Q: What does r2SCAN+SOC give for SrMgCu2Hg2 in P-3m1, No. 164?
A: The electronic DOS in a window of about ±0.2 eV centered on the Fermi energy is 0.398 states/eV per atom.